Calculated properties

## Si2CN4 [Aea2], vanadium (V, which isn't a vacancy) on C's site
r2SCAN results
Bader charge of the V atom in charge state +2: 1.94 e
Bader charge of the V atom in charge state +1: 1.92 e
Bader charge of the V atom in charge state 0: 1.73 e
Bader charge of the V atom in charge state -2: 1.69 e
Bader charge of the V atom in charge state -3: 1.84 e

## Ge4SeS3 [#2], vanadium substituting for Ge, chemically ordered alloy, 2i site, 3 S neighbors, mean bond length 2.44 Å
r²SCAN+rVV10 results
Bader charge of the V atom in charge state +1: 1.43 e
Bader charge of the V atom in charge state 0: 1.27 e